Calculated properties

A Cl atom (in Cl2HSi; bonded to Si; Cl-Si 2.07 Å) of reacted SiHCl3 (split into Cl2HSi (on O) and Cl (on Zn)) on fluorinated wurtzite-phase ZnO(10-10) carrying 11.9 F/nm² (coverage 0.75 per nm²) was studied in HSE06 ΔSCF on r2SCAN+rVV10 geometries (remark: its lab check passed, but had no case like this; the surface is metastable, as it has a lower form; other products may be lower), where its core-level Cl 2p3/2 binding energy (from the vacuum level of the adsorbate-free surface, calibrated to one measured line) equals 207.11 eV.